vdW-DF3-opt1 run on Al2Sr2Si2PN5 (space group P1) finished: CBM effective mass = 0.75 mₑ
PBEsol+U+D3(BJ) run on Cd2BiSbO6 (space group R-3) (remark: doubtful) finished: CBM effective mass = 0.79 mₑ
optB86b-vdW run on In2Se5S (space group P1) finished: CBM effective mass = 0.31 mₑ
PBEsol run on SrBaS2O8 (space group R-3) finished: CBM effective mass = 0.48 mₑ
PBEsol run on ZnAlBTe4 (space group I-4) finished: CBM effective mass = 0.41 mₑ
HSE06 run on K2RbCsOI2 (space group I4mm) finished: CBM effective mass = 0.36 mₑ
rVV10 run on AgHSe (space group Aem2) (remark: doubtful) finished: CBM effective mass = 0.35 mₑ
AM05 run on Ac4N2O3 (space group C2/m) (remark: doubtful) finished: CBM effective mass = 0.95 mₑ
PBEsol run on Au2BeSiTe4 (space group I-4) (remark: doubtful: the gap is so narrow that the bands may be inverted) finished: CBM effective mass = 0.04 mₑ
TASK run on CaSrLi2Sb2 (space group P-3m1) finished: CBM effective mass = 0.43 mₑ
GFN1-xTB (tight binding) run on Cu2CdCl4 (space group P-42m) finished: CBM effective mass = 0.58 mₑ
r2SCAN run on ZnCs2SiTe4 (space group I-42m) finished: CBM effective mass = 0.44 mₑ